crystal, system, functional, remark, effective correlation energy U (charge +2) [eV]
In_As point defect near the HfO2/In-terminated InAs(001) heterointerface, "5.0 Å into the InAs from interface 2, the lower cation-terminated (001) face of InAs against HfO2, at a site bonded to 4 In", HSE06, one site in one model; includes a wider rearrangement of the stack; this method missed its lab check, 0.11